Within rev-vdW-DF2, Ti(CH3NCH2)(N(CH3)2)Cl2 adsorbed on Si-terminated C49-TiSi2(021) (axes a < c < b) is found to have a closest Ti(ads)–Si(surf) contact of 2.55 Å, a d_min(Ti_ads-Ti_surf) of 3.08 Å, a closest C(ads)–Si(surf) contact of 1.91 Å, a closest N(ads)–Ti(surf) contact of 2.35 Å, a closest N(ads)–Si(surf) contact of 1.90 Å and a closest Cl(ads)–Si(surf) contact of 2.51 Å.